Simulation summary

WMoO6 [P21], +1% uniaxial strain along [100] by DFT (PBEsol) -> unit-cell parameter a 3.939 Å, b lattice parameter 7.578 Å, cell parameter along the c axis 7.391 Å, theoretical density 5.656 g/cm^3, mean nearest-neighbor separation 1.789 Å, distance from oxygen to the closest atom in its first coordination shell 1.731 Å